DFT results

G-type O7Pr2Si2 was studied in r²SCAN shifted to the HSE06 gap (remark: 4f levels left out), where its direct optical absorption onset E_onset at 1 μm⁻¹ equals 7.04 eV, its theoretical absorption threshold measured from the band-gap energy equals 0.20 eV, its direct optical absorption onset E_onset at 10 μm⁻¹ equals 7.45 eV, its direct absorption coefficient at 589 nm equals 0.00 per μm and its limiting efficiency of a 0.5-micrometre-thick solar cell based on the direct absorption spectrum equals 0.0 %.

Co2Fe3O24P6Sb [P1, #1] was studied in r²SCAN+U shifted to the HSE06 gap, where its direct optical absorption onset E_onset at 1 μm⁻¹ equals 3.93 eV, its theoretical absorption threshold measured from the band-gap energy equals 0.12 eV, its direct optical absorption onset E_onset at 10 μm⁻¹ equals 4.21 eV, its direct absorption coefficient at 589 nm equals 0.00 per μm and its limiting efficiency of a 0.5-micrometre-thick solar cell based on the direct absorption spectrum equals 0.1 %.

CrF4Na [P21/c, #14] was studied in r²SCAN+U shifted to the HSE06 gap, where its direct optical absorption onset E_onset at 1 μm⁻¹ equals 5.35 eV, its theoretical absorption threshold measured from the band-gap energy equals 0.27 eV, its direct optical absorption onset E_onset at 10 μm⁻¹ equals 7.07 eV, its direct absorption coefficient at 589 nm equals 0.00 per μm and its limiting efficiency of a 0.5-micrometre-thick solar cell based on the direct absorption spectrum equals 0.0 %.

F2I2O6S2 [P212121, #19] was studied in r²SCAN+rVV10 shifted to the HSE06 gap, where its direct optical absorption onset E_onset at 1 μm⁻¹ equals 3.23 eV, its theoretical absorption threshold measured from the band-gap energy equals 0.08 eV, its direct optical absorption onset E_onset at 10 μm⁻¹ equals 3.84 eV, its direct absorption coefficient at 589 nm equals 0.00 per μm and its limiting efficiency of a 0.5-micrometre-thick solar cell based on the direct absorption spectrum equals 1.9 %.

Within r²SCAN shifted to the HSE06 gap, F2NaNbO2 [P21/c, #14] is found to have a direct optical absorption onset E_onset at 1 μm⁻¹ of 5.13 eV, a theoretical absorption threshold measured from the band-gap energy of 0.15 eV, a direct optical absorption onset E_onset at 10 μm⁻¹ of 5.29 eV, a direct absorption coefficient at 589 nm of 0.00 per μm and a limiting efficiency of a 0.5-micrometre-thick solar cell based on the direct absorption spectrum of 0.0 %.

Within r²SCAN shifted to the HSE06 gap, BaCaO6Zr2 [P4/mmm, #123] is found to have a direct optical absorption onset E_onset at 1 μm⁻¹ of 5.21 eV, a theoretical absorption threshold measured from the band-gap energy of 0.43 eV, a direct optical absorption onset E_onset at 10 μm⁻¹ of 5.78 eV, a direct absorption coefficient at 589 nm of 0.00 per μm and a limiting efficiency of a 0.5-micrometre-thick solar cell based on the direct absorption spectrum of 0.0 %.

Within r²SCAN shifted to the HSE06 gap, AcCrLaN4 [P21/m, #11] is found to have a direct optical absorption onset E_onset at 1 μm⁻¹ of 2.92 eV, a theoretical absorption threshold measured from the band-gap energy of 0.14 eV, a direct optical absorption onset E_onset at 10 μm⁻¹ of 3.21 eV, a direct absorption coefficient at 589 nm of 0.00 per μm and a limiting efficiency of a 0.5-micrometre-thick solar cell based on the direct absorption spectrum of 5.3 %.

Within r²SCAN shifted to the HSE06 gap, beta-K2SO4-type Ba2O4Si is found to have a direct optical absorption onset E_onset at 1 μm⁻¹ of 6.69 eV, a theoretical absorption threshold measured from the band-gap energy of 0.27 eV, a direct optical absorption onset E_onset at 10 μm⁻¹ of 7.01 eV, a direct absorption coefficient at 589 nm of 0.00 per μm and a limiting efficiency of a 0.5-micrometre-thick solar cell based on the direct absorption spectrum of 0.0 %.

La2CrO6 [C2/c] was studied in r²SCAN shifted to the HSE06 gap, where its direct optical absorption onset E_onset at 1 μm⁻¹ equals 3.36 eV, its theoretical absorption threshold measured from the band-gap energy equals 0.06 eV, its direct optical absorption onset E_onset at 10 μm⁻¹ equals 3.69 eV, its direct absorption coefficient at 589 nm equals 0.00 per μm and its limiting efficiency of a 0.5-micrometre-thick solar cell based on the direct absorption spectrum equals 1.9 %.

Within r²SCAN shifted to the HSE06 gap, Gd3NbO7 [P-1] is found to have a direct optical absorption onset E_onset at 1 μm⁻¹ of 4.73 eV, a theoretical absorption threshold measured from the band-gap energy of 0.42 eV, a direct optical absorption onset E_onset at 10 μm⁻¹ of 5.08 eV, a direct absorption coefficient at 589 nm of 0.00 per μm and a limiting efficiency of a 0.5-micrometre-thick solar cell based on the direct absorption spectrum of 0.0 %.

Within r²SCAN shifted to the HSE06 gap, AgBa2O4Sc [P4/mmm, #123] is found to have a direct optical absorption onset E_onset at 1 μm⁻¹ of 3.42 eV, a theoretical absorption threshold measured from the band-gap energy of 0.25 eV, a direct optical absorption onset E_onset at 10 μm⁻¹ of 4.01 eV, a direct absorption coefficient at 589 nm of 0.00 per μm and a limiting efficiency of a 0.5-micrometre-thick solar cell based on the direct absorption spectrum of 1.5 %.

C7NClF4 [Pca21] was studied in r²SCAN+rVV10 shifted to the HSE06 gap, where its direct optical absorption onset E_onset at 1 μm⁻¹ equals 4.47 eV, its theoretical absorption threshold measured from the band-gap energy equals 0.00 eV, its direct optical absorption onset E_onset at 10 μm⁻¹ equals 4.54 eV, its direct absorption coefficient at 589 nm equals 0.00 per μm and its limiting efficiency of a 0.5-micrometre-thick solar cell based on the direct absorption spectrum equals 0.0 %.

C12H8CdN8 [C2/c, #15] was studied in r²SCAN+rVV10 shifted to the HSE06 gap, where its direct optical absorption onset E_onset at 1 μm⁻¹ equals 3.34 eV, its theoretical absorption threshold measured from the band-gap energy equals 0.03 eV, its direct optical absorption onset E_onset at 10 μm⁻¹ equals 3.89 eV, its direct absorption coefficient at 589 nm equals 0.00 per μm and its limiting efficiency of a 0.5-micrometre-thick solar cell based on the direct absorption spectrum equals 1.5 %.

InTiF6 [P-1] was studied in r²SCAN+U shifted to the HSE06 gap, where its direct optical absorption onset E_onset at 1 μm⁻¹ equals 3.19 eV, its theoretical absorption threshold measured from the band-gap energy equals 0.13 eV, its direct optical absorption onset E_onset at 10 μm⁻¹ equals 7.93 eV, its direct absorption coefficient at 589 nm equals 0.00 per μm and its limiting efficiency of a 0.5-micrometre-thick solar cell based on the direct absorption spectrum equals 1.2 %.

Within r²SCAN+rVV10 shifted to the HSE06 gap, CsRbAuI [R3m] is found to have a direct optical absorption onset E_onset at 1 μm⁻¹ of 3.64 eV, a theoretical absorption threshold measured from the band-gap energy of 0.22 eV, a direct optical absorption onset E_onset at 10 μm⁻¹ of 3.69 eV, a direct absorption coefficient at 589 nm of 0.00 per μm and a limiting efficiency of a 0.5-micrometre-thick solar cell based on the direct absorption spectrum of 0.7 %.

BiZn2ScO6 [R3] was studied in r²SCAN shifted to the HSE06 gap, where its direct optical absorption onset E_onset at 1 μm⁻¹ equals 3.40 eV, its theoretical absorption threshold measured from the band-gap energy equals 0.48 eV, its direct optical absorption onset E_onset at 10 μm⁻¹ equals 3.72 eV, its direct absorption coefficient at 589 nm equals 0.00 per μm and its limiting efficiency of a 0.5-micrometre-thick solar cell based on the direct absorption spectrum equals 2.4 %.

Within r²SCAN+rVV10 shifted to the HSE06 gap, C9H16N2O7S [P21, #4] is found to have a direct optical absorption onset E_onset at 1 μm⁻¹ of 5.09 eV, a theoretical absorption threshold measured from the band-gap energy of 0.18 eV, a direct optical absorption onset E_onset at 10 μm⁻¹ of 5.09 eV, a direct absorption coefficient at 589 nm of 0.00 per μm and a limiting efficiency of a 0.5-micrometre-thick solar cell based on the direct absorption spectrum of 0.0 %.

Within r²SCAN shifted to the HSE06 gap, Li2O5Si2 [Pbcn, #60] is found to have a direct optical absorption onset E_onset at 1 μm⁻¹ of 7.54 eV, a theoretical absorption threshold measured from the band-gap energy of 0.27 eV, a direct optical absorption onset E_onset at 10 μm⁻¹ of 9.03 eV, a direct absorption coefficient at 589 nm of 0.00 per μm and a limiting efficiency of a 0.5-micrometre-thick solar cell based on the direct absorption spectrum of 0.0 %.

Within r²SCAN shifted to the HSE06 gap, Ga2GeNa2S6 [Fdd2, #43] is found to have a direct optical absorption onset E_onset at 1 μm⁻¹ of 4.02 eV, a theoretical absorption threshold measured from the band-gap energy of 0.15 eV, a direct optical absorption onset E_onset at 10 μm⁻¹ of 4.20 eV, a direct absorption coefficient at 589 nm of 0.00 per μm and a limiting efficiency of a 0.5-micrometre-thick solar cell based on the direct absorption spectrum of 0.0 %.

Within r²SCAN shifted to the HSE06 gap, CaHfO3 [P4mm, #99] is found to have a direct optical absorption onset E_onset at 1 μm⁻¹ of 5.81 eV, a theoretical absorption threshold measured from the band-gap energy of 0.64 eV, a direct optical absorption onset E_onset at 10 μm⁻¹ of 6.36 eV, a direct absorption coefficient at 589 nm of 0.00 per μm and a limiting efficiency of a 0.5-micrometre-thick solar cell based on the direct absorption spectrum of 0.0 %.

CsNaO4Zn3 [Cm, #8] was studied in r²SCAN shifted to the HSE06 gap, where its direct optical absorption onset E_onset at 1 μm⁻¹ equals 3.17 eV, its theoretical absorption threshold measured from the band-gap energy equals 0.03 eV, its direct optical absorption onset E_onset at 10 μm⁻¹ equals 4.16 eV, its direct absorption coefficient at 589 nm equals 0.00 per μm and its limiting efficiency of a 0.5-micrometre-thick solar cell based on the direct absorption spectrum equals 3.0 %.

NaScGe2O6 [C2/c] was studied in r²SCAN shifted to the HSE06 gap, where its direct optical absorption onset E_onset at 1 μm⁻¹ equals 5.95 eV, its theoretical absorption threshold measured from the band-gap energy equals 0.32 eV, its direct optical absorption onset E_onset at 10 μm⁻¹ equals 6.49 eV, its direct absorption coefficient at 589 nm equals 0.00 per μm and its limiting efficiency of a 0.5-micrometre-thick solar cell based on the direct absorption spectrum equals 0.0 %.

BaCd2F8Pb [I-4m2, #119] was studied in r²SCAN shifted to the HSE06 gap, where its direct optical absorption onset E_onset at 1 μm⁻¹ equals 5.95 eV, its theoretical absorption threshold measured from the band-gap energy equals 0.63 eV, its direct optical absorption onset E_onset at 10 μm⁻¹ equals 5.95 eV, its direct absorption coefficient at 589 nm equals 0.00 per μm and its limiting efficiency of a 0.5-micrometre-thick solar cell based on the direct absorption spectrum equals 0.0 %.

Within r²SCAN shifted to the HSE06 gap, CdFO4Re [C2/m, #12] is found to have a direct optical absorption onset E_onset at 1 μm⁻¹ of 5.43 eV, a theoretical absorption threshold measured from the band-gap energy of 0.11 eV, a direct optical absorption onset E_onset at 10 μm⁻¹ of 5.58 eV, a direct absorption coefficient at 589 nm of 0.00 per μm and a limiting efficiency of a 0.5-micrometre-thick solar cell based on the direct absorption spectrum of 0.0 %.